Calculated properties

Compound	Space group	Case	Functional	Result
monoclinic MgSn$_{3}$Zn$_{2}$O$_{6}$ (magnesium tin zinc oxide)	Cm, no. 8	-	DD-RSH-CAM	calculated widest gap in the density of states around E$_{F}$ 3.842 eV; calculated highest occupied to lowest unoccupied eigenvalue gap 3.842 eV
Fr2SnI4	-	(100) film, about 12 Å thick (on the ordered crystal's own axes), with Br for the outermost I	HISS	calculated lowest direct bandgap 2.331 eV